Simulation summary

Q: What does r²SCAN give for Ta₃CN₂ (space group R32)?
A: The mean density of states in a window of roughly ±0.4 eV centred on E_F is 0.418 states/eV per atom, the highest phonon frequency at q = 0 for the cell used in the calculation is 638.0 cm-1 and the ΔH_mix relative to TaN (P-6m2) and TaC (P-6m2) is -27.11 meV atom⁻¹.

Task: estimate the GGA-PBE result for ordered Ba₀.₅Sr₀.₅Zr₀.₅Ti₀.₅O₃ (space group F-43m).
Answer: effective mass of electrons 0.63 m_0